First-principles data

Q: What does DD-RSH-CAM give for Zn$_{2}$SSe in I$\bar{4}$2d (biaxially strained by +0.5% in the (110) plane)?
A: The computed smallest direct gap is 3.304 eV.

Task: estimate the DFT (LDA) result for Sr$_{4}$SiGeO$_{8}$ in F222 ([100], [001] shear strain component = +2.25%).
Answer: computed smallest direct gap 3.626 eV

Q: What does r2SCAN+SOC give for WTi3 in Cmmm?
A: The volume is 17 Å³ per atom.

Task: estimate the SG4 result for ScSeF in C2/m (remark: doubtful: it includes the strain energy of another functional's geometry).
Answer: energy of formation -2.5 eV per atom

Task: estimate the PET-MAD-S 1.6 (machine-learned potential) result for BaGeTe₂ in R-3m, no. 166.
Answer: bulk modulus 42 GPa

Q: What does DFT-PBEsol give for Rb3NaI4 in Cmmm?
A: The volume is 45 Å³ per atom.

Task: estimate the SevenNet-l3i5 (machine-learned potential) result for CdAl$_{4}$Sb$_{4}$Se in R3m.
Answer: bulk modulus 44 GPa

Task: estimate the vdW-DF3-opt2 result for YZn$_{2}$Si$_{2}$ in C2/m (at the lattice parameters of YAl$_{2}$Si$_{2}$).
Answer: computed band gap 0.0 eV